First-principles data

At the rVV10 level, C6H3F3 [C2/c] (at 6 GPa) (remark: without LO-TO splitting) shows a highest-frequency Γ mode without LO–TO splitting of 3234 1/cm.
At the SevenNet-l3i5 (machine-learned potential) level, MgRh2CoC [P4/mmm] (remark: without LO-TO splitting) shows a highest-frequency Γ mode without LO–TO splitting of 487 1/cm.
At the PET-OMat-S (machine-learned potential) level, AuV4 [Fmmm] (remark: without LO-TO splitting) shows a highest-frequency Γ mode without LO–TO splitting of 264 1/cm.
According to rigid-ion Morse (force field), ordered Sr0.2Ca0.8O [C2/m] (remark: without LO-TO splitting) has a highest-frequency Γ mode without LO–TO splitting of 531 1/cm.